Compound, Space group, Case, Theory, Length of the most stretched Ta–Ta bond at 0% shear strain [Å], Length of the most stretched Ta–Ta bond at 1.4% shear strain [Å], Length of the most stretched Ta–Ta bond at 3.5% shear strain [Å], Length of the most stretched Ta–Ta bond at 7% shear strain [Å], Length of the most stretched Ta–Ta bond at 10.5% shear strain [Å], Length of the most stretched Ta–Ta bond at 14% shear strain [Å]
cubic Ta, #229, "in shear on (001) along [100], other stresses relaxed", DFT-r2SCAN, 2.860, 2.874, 2.894, 2.930, 2.966, 3.004